Simulation summary

an O vacancy near the interface of amorphous HfO2 on amorphous Al2O3 (0.5 Å into the amorphous Al2O3 from interface 2, at a site bonded to 2 Al + 1 Hf) was studied in hybrid DFT (HSE06) (remark: one site in one model; a metastable level; this method missed its lab check; includes rebonding), where its vertical trap level ET − EV(a-HfO2) for charge +1 → 0 equals 4.23 eV, its reorganisation energy released in charge state 0 after vertical charge transition from +1 equals 1.41 eV, its vertical trap level ET − EV(a-HfO2) for charge 0 → +1 equals 1.47 eV, its reorganisation energy released in charge state +1 after vertical charge transition from 0 equals 1.35 eV and its offset ΔQ of the potential energy minima in the configuration coordinate diagram, +1/0 equals 4.6 amu^½ Å.

Ti on Hf's site near the interface of amorphous HfO2 on amorphous SiO2 (0.4 Å into the amorphous HfO2 from interface 2, at a site bonded to 7 O) was studied in hybrid DFT (HSE06) (remark: one site in one model; a metastable level; the glass itself may hold the carrier; includes a wider rearrangement of the stack; not converged with the cell's size; this method missed its lab check; includes rebonding), where its vertical trap level ET − EV(a-HfO2) for charge -3 → -2 equals 2.21 eV, its reorganisation energy released in charge state -2 after vertical charge transition from -3 equals 2.45 eV and its offset ΔQ of the potential energy minima in the configuration coordinate diagram, -2/-3 equals 23.7 amu^½ Å.